Computed values

crystal, system, method, net spin magnetic moment per cell [μ_B], maximum site-projected spin moment [μ_B]
thenardite (Na2SO4), "Cl-on-O substitution (Cl_O), site fraction 1/16", r2SCAN+rVV10, 1, 0.128